Computed values

Task: estimate the MACE-MPA-0 (machine-learned potential) result for trigonal HfW₂CN₂ (space group P-3m1) (remark: without LO-TO splitting).
Answer: maximum zone-center phonon frequency (no LO-TO splitting) 440 cm^-1

Q: What does PET-OMAD-S (machine-learned potential) give for B1 GeC?
A: The cell volume per atom is 10.2 Å^3/atom.